Relaxed structures from a DFT study of interstitial Cu at the perfect screw dislocation in CdTe (F-43m)

They can include metastable forms and reference structures, such as a clean host or a free molecule. Learned potentials proposed many of the starting structures, and made any amorphous part.

The defect in the dipole's cell (Cd288CuTe288), relaxed in r2SCAN:
577
Lattice="24.4714 -22.6404 2.3182 23.7863 22.6404 -2.3204 0 0 18.5481" pbc="T T T"
Cd 16.935 11.728 -0.853
Cd 33.022 11.866 -0.907
Cd 30.333 8.074 -0.767
Te 16.935 14.566 -0.815
Te 22.31 10.809 -0.673
Te 30.349 10.907 -0.722
Te 27.67 7.1 -0.641
Cd 22.298 7.971 -0.645
Cd 24.977 11.779 -0.63
Cd 19.605 15.508 -0.574
Te 24.976 14.614 -0.506
Cd 27.642 15.588 -0.543
Te 19.546 18.338 -0.298
Te 27.593 18.418 -0.276
Cd 22.209 19.312 -0.213
Te 2.292 -0.476 0.199
Cd 45.154 0.41 0.279
Cd 4.946 0.511 0.261
Cd 30.567 -3.265 0.367
Te 42.48 -0.569 0.367
Cd 14.464 -3.306 0.484
Te 10.313 -0.437 0.493
Te 4.899 3.336 0.539
Te 36.028 -4.138 0.646
Cd 7.565 4.289 0.746
Cd 39.803 4.208 0.797
Te 7.564 7.123 0.805
Cd 36.038 -6.995 0.924
Te 39.733 7.042 0.968
Te 37.032 3.466 1.129
Cd 10.249 8.022 1.084
Cd 12.915 11.807 1.136
Te 12.946 3.246 1.294
Te 15.606 7.019 1.345
Cd 34.335 8.104 1.297
Cd 11.92 -6.957 1.397
Cd 12.931 0.409 1.404
Te 34.356 10.931 1.405
Cd 15.628 4.178 1.539
Cd 18.285 7.944 1.546
Te 18.292 10.78 1.465
Te 9.245 -7.938 1.597
Te 31.673 7.149 1.553
Cd 20.961 11.737 1.639
Cd 28.996 11.832 1.611
Te 11.938 -4.124 1.715
Cd 38.582 -3.319 1.73
Te 20.99 3.245 1.747
Cd 31.648 4.323 1.659
Te 23.652 7.052 1.681
Cd 26.318 8.024 1.68
Te 26.328 10.86 1.685
Te 20.962 14.572 1.734
Cd 36.611 0.829 1.751
Te 29.002 3.335 1.813
Cd 23.653 4.217 1.824
Te 28.997 14.666 1.761
Cd 23.628 15.541 1.819
Te 18.357 -0.566 1.866
Cd 6.468 -3.233 1.952
Te 34.192 -0.487 1.955
Cd 21.015 0.414 2.003
Te 26.366 -0.484 2.123
Cd 29.006 0.512 2.105
Te 23.58 18.37 2.074
Cd 26.241 19.353 2.064
Te 23.885 -4.27 2.509
Cd 18.532 -3.349 2.532
Cd 0.931 0.465 2.531
Cd 26.544 -3.296 2.552
Te 46.526 -0.519 2.563
Te 6.302 -0.444 2.555
Te 31.925 -4.204 2.733
Cd 41.085 0.383 2.732
Cd 24.005 -18.423 2.819
Cd 23.948 -7.097 2.791
Te 15.877 -4.295 2.81
Cd 8.947 0.535 2.815
Te 21.334 -19.397 2.884
Te 26.662 -11.784 2.95
Te 21.283 -8.061 2.858
Te 29.322 -7.99 2.872
Cd 34.587 -3.254 2.886
Te 23.991 -15.588 2.955
Cd 26.662 -14.621 2.969
Cd 21.298 -10.893 2.978
Cd 29.334 -10.827 3.035
Cd 31.996 -7.048 3.021
Cd 18.633 -14.669 3.078
Te 18.623 -11.837 3.142
Cd 15.925 -7.113 3.104
Te 38.446 -0.68 3.119
Te 41.092 3.213 3.082
Te 8.922 3.357 3.073
Te 34.711 -11.775 3.255
Te 37.383 -7.988 3.277
Cd 38.402 8.025 3.319
Te 11.59 7.055 3.426
Cd 13.257 -10.798 3.502
Cd 35.656 4.361 3.519
Te 14.256 10.827 3.478
Cd 11.596 4.212 3.578
Te 35.696 7.168 3.593
Cd 14.268 7.986 3.639
Te 13.255 -7.962 3.674
Cd 40.052 -7.115 3.802
Te 14.315 -0.656 3.848
Cd 16.942 11.713 3.767
Cd 33.017 11.876 3.75
Te 16.955 14.548 3.782
Cd 7.884 -7.016 3.942
Te 16.959 3.205 3.885
Te 19.63 7.006 3.879
Cd 30.326 8.082 3.885
Te 30.345 10.915 3.923
Te 40.01 -4.279 4.037
Te 33.02 3.371 3.951
Cd 19.628 4.168 4.046
Te 27.664 7.105 4.003
Cd 22.296 7.974 3.99
Te 22.307 10.812 3.962
Cd 24.974 11.782 4.006
Cd 16.959 0.358 4.138
Cd 27.659 4.273 4.131
Te 24.972 14.617 4.132
Cd 19.618 15.504 4.052
Cd 27.639 15.591 4.096
Te 7.827 -4.179 4.237
Cd 10.475 -3.175 4.159
Te 25.002 3.292 4.158
Cd 32.941 0.552 4.296
Te 19.59 18.332 4.313
Cd 42.677 -3.35 4.351
Te 22.376 -0.518 4.356
Cd 25.029 0.464 4.427
Te 27.59 18.421 4.364
Cd 22.248 19.31 4.41
Te 30.328 -0.462 4.45
Cd 22.537 -3.327 4.811
Te 2.311 -0.474 4.811
Te 19.88 -4.301 4.866
Te 27.899 -4.235 4.898
Cd 45.155 0.42 4.903
Cd 4.963 0.513 4.888
Cd 30.558 -3.259 5.018
Te 42.488 -0.562 4.995
Te 25.355 -19.348 5.126
Te 25.296 -8.028 5.12
Cd 14.463 -3.305 5.122
Te 10.312 -0.437 5.131
Cd 19.986 -18.46 5.223
Cd 28.021 -18.375 5.179
Cd 19.94 -7.123 5.174
Cd 27.963 -7.065 5.174
Te 4.902 3.337 5.173
Te 28.013 -15.541 5.289
Cd 22.641 -14.663 5.279
Te 22.641 -11.827 5.294
Cd 25.311 -10.863 5.262
Te 36.062 -4.161 5.265
Te 19.966 -15.624 5.383
Cd 30.686 -14.586 5.429
Te 30.69 -11.748 5.367
Te 17.273 -8.062 5.415
Te 33.369 -7.97 5.361
Cd 39.746 4.2 5.43
Cd 7.568 4.288 5.381
Te 7.564 7.121 5.44
Cd 17.281 -10.892 5.472
Cd 33.372 -10.815 5.551
Cd 36.046 -7.009 5.561
Cd 37.049 0.419 5.62
Te 39.73 7.034 5.609
Te 37.061 3.259 5.71
Cd 10.249 8.016 5.72
Te 14.596 -11.781 5.792
Cd 12.915 11.788 5.773
Te 12.945 3.245 5.93
Cd 34.344 8.088 5.945
Cd 11.92 -6.955 6.037
Cd 12.93 0.409 6.041
Te 15.605 7.018 5.982
Te 34.359 10.916 6.046
Te 18.288 10.781 6.1
Te 9.243 -7.93 6.242
Cd 15.627 4.177 6.176
Te 31.677 7.141 6.191
Cd 18.284 7.945 6.182
Cd 31.666 4.312 6.278
Te 23.646 7.056 6.319
Cd 26.31 8.03 6.32
Te 26.321 10.865 6.324
Cd 20.957 11.737 6.276
Cd 28.989 11.837 6.254
Te 11.938 -4.123 6.355
Cd 38.615 -3.282 6.369
Te 20.985 3.248 6.386
Te 20.957 14.573 6.373
Te 28.991 14.671 6.403
Te 18.352 -0.566 6.505
Te 34.433 -0.443 6.524
Te 29.012 3.336 6.452
Cd 23.647 4.222 6.463
Cd 23.622 15.544 6.459
Cd 6.466 -3.232 6.591
Cd 21.008 0.417 6.645
Te 23.578 18.373 6.722
Cd 26.238 19.357 6.706
Te 26.38 -0.479 6.769
Cd 29.023 0.513 6.76
Te 23.886 -4.269 7.149
Cd 0.982 0.477 7.148
Cd 18.53 -3.35 7.17
Cd 26.545 -3.293 7.194
Te 46.587 -0.515 7.152
Te 6.299 -0.442 7.193
Cd 23.948 -7.096 7.428
Te 15.876 -4.298 7.448
Te 31.946 -4.2 7.361
Cd 41.097 0.361 7.364
Te 21.334 -19.392 7.522
Cd 24.005 -18.42 7.457
Te 21.284 -8.062 7.495
Te 29.329 -7.985 7.508
Cd 34.593 -3.204 7.454
Cd 8.944 0.533 7.454
Te 23.992 -15.585 7.591
Cd 26.663 -14.618 7.605
Te 26.664 -11.781 7.586
Cd 21.295 -10.895 7.615
Cd 18.628 -14.677 7.717
Cd 29.336 -10.823 7.671
Cd 15.924 -7.116 7.742
Cd 32.006 -7.043 7.654
Te 38.47 -0.681 7.743
Te 41.089 3.204 7.703
Te 8.922 3.356 7.711
Te 18.622 -11.843 7.779
Te 34.709 -11.782 7.891
Te 37.39 -8.01 7.912
Cd 38.391 8.012 7.953
Cd 13.256 -10.803 8.141
Cd 35.708 4.236 8.069
Te 11.589 7.052 8.064
Te 14.254 10.823 8.121
Cd 11.596 4.21 8.216
Te 35.714 7.074 8.2
Te 13.254 -7.967 8.312
Cd 14.267 7.982 8.279
Cd 40.078 -7.198 8.415
Cd 16.943 11.698 8.413
Cd 33.018 11.871 8.386
Te 16.951 14.532 8.437
Te 14.311 -0.657 8.486
Te 16.956 3.205 8.524
Te 19.624 7.01 8.519
Cd 30.326 8.078 8.518
Cd 7.879 -7.012 8.586
Te 40.109 -4.371 8.582
Te 33.045 3.351 8.568
Te 27.662 7.107 8.639
Cd 22.291 7.978 8.629
Te 22.3 10.815 8.602
Te 30.344 10.912 8.559
Cd 24.967 11.786 8.646
Cd 19.623 4.171 8.684
Cd 19.613 15.493 8.696
Cd 27.632 15.594 8.737
Cd 10.471 -3.175 8.799
Cd 16.954 0.358 8.776
Cd 33.065 0.528 8.845
Te 25.002 3.295 8.793
Cd 27.659 4.276 8.761
Te 24.964 14.621 8.774
Te 7.822 -4.176 8.879
Cd 42.741 -3.37 8.973
Te 22.377 -0.517 8.993
Te 19.584 18.322 8.973
Te 27.582 18.424 9.009
Te 30.421 -0.453 9.063
Cd 25.029 0.466 9.063
Cd 22.239 19.313 9.058
Cd 22.536 -3.326 9.449
Te 19.88 -4.302 9.504
Te 27.918 -4.226 9.532
Te 42.644 -0.567 9.534
Te 2.309 -0.471 9.457
Cd 45.285 0.447 9.497
Cd 4.962 0.514 9.529
Cd 30.58 -3.252 9.645
Te 25.365 -19.34 9.761
Cd 28.03 -18.368 9.814
Te 25.303 -8.023 9.756
Cd 19.939 -7.125 9.81
Cd 27.97 -7.057 9.807
Cd 14.461 -3.307 9.758
Te 10.307 -0.438 9.772
Te 4.904 3.338 9.811
Cd 19.977 -18.463 9.859
Te 28.017 -15.535 9.925
Cd 22.641 -14.66 9.915
Te 22.643 -11.824 9.931
Cd 25.313 -10.858 9.898
Te 36.089 -4.172 9.86
Te 19.969 -15.625 10.02
Te 30.691 -11.746 10.003
Te 33.371 -7.974 9.995
Cd 7.569 4.288 10.019
Cd 30.69 -14.584 10.065
Cd 17.277 -10.899 10.108
Te 17.272 -8.068 10.051
Cd 39.776 4.197 10.051
Te 7.564 7.122 10.078
Cd 33.373 -10.818 10.186
Cd 36.046 -7.009 10.183
Cd 36.979 0.468 10.165
Te 39.734 7.032 10.244
Te 14.593 -11.793 10.429
Te 37.077 3.279 10.359
Cd 10.249 8.015 10.358
Cd 12.91 11.792 10.411
Cd 34.365 8.051 10.535
Te 12.944 3.244 10.569
Te 15.603 7.018 10.624
Cd 11.919 -6.958 10.673
Cd 12.926 0.408 10.679
Te 34.364 10.887 10.668
Cd 15.625 4.177 10.816
Te 31.687 7.131 10.815
Cd 18.282 7.945 10.826
Te 18.284 10.782 10.752
Te 9.243 -7.935 10.879
Cd 38.728 -3.469 10.873
Cd 31.672 4.301 10.881
Cd 20.954 11.736 10.92
Cd 28.988 11.835 10.888
Te 11.936 -4.125 10.992
Te 20.983 3.249 11.022
Te 23.644 7.057 10.955
Cd 26.309 8.03 10.956
Te 26.32 10.865 10.96
Te 20.949 14.572 11.021
Te 28.99 14.67 11.038
Te 18.35 -0.567 11.141
Te 29.019 3.331 11.076
Cd 23.645 4.223 11.097
Cd 23.614 15.545 11.102
Cd 6.458 -3.23 11.233
Te 34.457 -0.462 11.167
Cd 21.005 0.417 11.279
Te 26.404 -0.477 11.391
Cd 29.056 0.505 11.353
Te 23.563 18.375 11.373
Cd 26.225 19.356 11.352
Te 23.894 -4.266 11.783
Cd 18.528 -3.351 11.806
Cd 26.554 -3.291 11.825
Te 46.582 -0.514 11.813
Te 6.292 -0.441 11.838
Cd 0.979 0.474 11.8
Te 38.775 -0.8 11.914
Cd 41.354 0.393 11.88
Te 31.971 -4.195 11.99
Cd 24.02 -18.404 12.092
Te 21.287 -8.059 12.131
Te 29.333 -7.98 12.143
Cd 23.952 -7.093 12.063
Te 15.875 -4.3 12.084
Cd 34.637 -3.233 12.062
Cd 8.939 0.534 12.095
Te 21.352 -19.376 12.154
Te 24 -15.573 12.227
Cd 26.672 -14.61 12.241
Te 26.668 -11.774 12.222
Cd 21.297 -10.892 12.251
Cd 29.341 -10.817 12.307
Cd 32.009 -7.039 12.285
Te 41.109 3.204 12.336
Te 8.921 3.356 12.35
Cd 18.629 -14.673 12.352
Te 18.623 -11.84 12.416
Cd 15.922 -7.119 12.377
Te 34.706 -11.783 12.529
Te 37.378 -8.006 12.551
Cd 38.394 8.015 12.582
Cd 35.671 4.251 12.678
Te 11.588 7.053 12.703
Cd 13.253 -10.809 12.774
Te 35.711 7.087 12.83
Te 14.25 10.828 12.76
Te 13.253 -7.972 12.947
Cd 11.595 4.211 12.854
Cd 14.265 7.986 12.918
Cd 33.022 11.862 13.002
Cd 40.073 -7.234 13.081
Te 14.311 -0.658 13.123
Cd 30.333 8.071 13.14
Cd 16.939 11.701 13.066
Te 16.941 14.536 13.111
Cd 7.878 -7.012 13.22
Te 16.957 3.205 13.162
Te 33.028 3.363 13.203
Te 19.626 7.009 13.159
Te 22.303 10.813 13.241
Te 30.348 10.905 13.188
Te 40.077 -4.406 13.255
Cd 19.625 4.17 13.322
Te 27.668 7.103 13.269
Cd 22.293 7.975 13.268
Cd 24.97 11.783 13.284
Cd 19.604 15.497 13.343
Cd 10.47 -3.175 13.435
Cd 16.954 0.357 13.413
Cd 33.043 0.548 13.432
Te 25.003 3.293 13.424
Cd 27.662 4.271 13.384
Te 24.966 14.618 13.41
Cd 27.634 15.592 13.373
Te 7.822 -4.177 13.515
Cd 42.706 -3.392 13.623
Te 22.381 -0.518 13.622
Te 19.549 18.327 13.632
Te 27.583 18.421 13.645
Te 30.413 -0.459 13.685
Cd 25.035 0.464 13.68
Cd 22.21 19.311 13.706
Te 19.882 -4.301 14.139
Cd 22.538 -3.326 14.082
Te 2.296 -0.472 14.112
Te 27.924 -4.225 14.166
Te 42.602 -0.582 14.214
Cd 45.257 0.427 14.165
Cd 4.951 0.513 14.174
Cd 30.589 -3.259 14.269
Cu 38.608 -0.86 14.349
Te 25.367 -19.34 14.397
Te 25.305 -8.02 14.393
Cd 19.939 -7.124 14.446
Cd 27.973 -7.057 14.443
Cd 14.462 -3.307 14.394
Te 10.307 -0.438 14.409
Cd 19.994 -18.449 14.496
Cd 28.032 -18.368 14.451
Cd 25.316 -10.855 14.535
Te 36.047 -4.159 14.525
Te 4.901 3.338 14.45
Te 28.018 -15.535 14.562
Cd 22.65 -14.654 14.552
Te 22.646 -11.819 14.567
Te 30.69 -11.745 14.64
Te 33.362 -7.971 14.634
Te 19.976 -15.615 14.656
Cd 30.691 -14.583 14.703
Cd 17.277 -10.897 14.744
Te 17.272 -8.066 14.687
Cd 39.814 4.207 14.7
Cd 7.567 4.289 14.657
Te 7.564 7.123 14.716
Cd 33.371 -10.816 14.824
Cd 36.035 -7.007 14.823
Te 39.738 7.042 14.877
Cd 10.249 8.021 14.996
Cd 12.909 11.807 15.049
Te 14.593 -11.791 15.065
Te 37.039 3.472 15.06
Te 12.944 3.245 15.207
Cd 34.355 8.07 15.16
Cd 11.919 -6.96 15.307
Cd 12.927 0.408 15.317
Te 15.604 7.019 15.26
Te 34.361 10.903 15.3
Te 31.684 7.137 15.45
Te 18.287 10.781 15.396
Te 9.245 -7.942 15.507
Cd 38.672 -3.471 15.537
Cd 15.626 4.178 15.453
Cd 31.655 4.311 15.526
Cd 18.283 7.944 15.466
Cd 28.995 11.83 15.519
Te 11.937 -4.127 15.626
Cd 36.67 0.801 15.555
Te 23.651 7.053 15.591
Cd 26.316 8.024 15.589
Te 26.327 10.86 15.594
Cd 20.957 11.736 15.558
Te 20.988 3.246 15.657
Te 29.008 3.33 15.709
Cd 23.651 4.219 15.732
Te 20.953 14.572 15.659
Te 28.997 14.665 15.67
Cd 23.618 15.543 15.739
Te 18.355 -0.567 15.776
Cd 6.459 -3.231 15.869
Te 34.245 -0.481 15.876
Cd 21.012 0.414 15.912
Te 26.388 -0.482 16.019
Cd 29.035 0.504 15.968
Te 23.562 18.371 16.005
Cd 26.224 19.354 15.985
Te 23.892 -4.267 16.418
Cd 18.53 -3.35 16.442
Cd 26.553 -3.294 16.458
Te 46.541 -0.52 16.488
Te 6.292 -0.442 16.476
Cd 0.944 0.466 16.451
Te 31.949 -4.199 16.636
Cd 41.261 0.385 16.552
Cd 24.018 -18.412 16.728
Cd 23.951 -7.094 16.7
Te 15.876 -4.298 16.72
Cd 8.938 0.535 16.731
Te 21.349 -19.388 16.791
Te 21.286 -8.058 16.768
Te 29.326 -7.984 16.782
Cd 34.619 -3.255 16.762
Te 38.635 -0.769 16.795
Te 23.998 -15.579 16.865
Cd 26.669 -14.615 16.879
Te 26.666 -11.778 16.86
Cd 21.3 -10.89 16.888
Cd 29.338 -10.822 16.946
Cd 32.001 -7.043 16.928
Cd 18.636 -14.665 16.988
Cd 15.923 -7.116 17.013
Te 41.107 3.203 16.983
Te 8.921 3.358 16.987
Te 18.624 -11.834 17.053
Te 34.707 -11.776 17.167
Te 37.372 -7.988 17.191
Cd 38.405 8.027 17.221
Te 11.589 7.056 17.339
Cd 13.254 -10.804 17.409
Cd 35.605 4.38 17.395
Te 14.253 10.834 17.392
Cd 11.595 4.213 17.49
Te 35.692 7.185 17.495
Te 13.254 -7.968 17.583
Cd 14.266 7.991 17.553
Cd 40.049 -7.153 17.727
Te 14.316 -0.657 17.759
Te 16.96 3.204 17.797
Te 19.632 7.003 17.794
Cd 7.884 -7.017 17.85
Te 39.99 -4.319 17.95
Te 32.993 3.39 17.861
Cd 16.959 0.357 18.049
Cd 19.629 4.165 17.958
Cd 27.663 4.268 18.028
Te 7.828 -4.18 18.146
Cd 10.475 -3.175 18.069
Cd 32.906 0.582 18.146
Te 25.005 3.291 18.063
Cd 42.65 -3.366 18.269
Te 22.381 -0.518 18.26
Te 30.314 -0.468 18.342
Cd 25.036 0.462 18.318
Cd 22.539 -3.326 18.718
Te 19.882 -4.3 18.775
Te 27.904 -4.234 18.806
Te 25.359 -19.346 19.037
Te 25.298 -8.027 19.031
Cd 19.997 -18.453 19.131
Cd 28.025 -18.373 19.09
Cd 19.941 -7.122 19.083
Cd 27.964 -7.065 19.084
Te 28.016 -15.539 19.2
Cd 22.647 -14.659 19.19
Te 22.642 -11.824 19.205
Cd 25.313 -10.861 19.173
Te 19.971 -15.619 19.293
Cd 30.688 -14.584 19.341
Te 30.691 -11.746 19.278
Te 17.273 -8.06 19.325
Te 33.364 -7.964 19.274
Cd 17.281 -10.889 19.382
Cd 33.371 -10.811 19.463
Te 14.596 -11.779 19.702
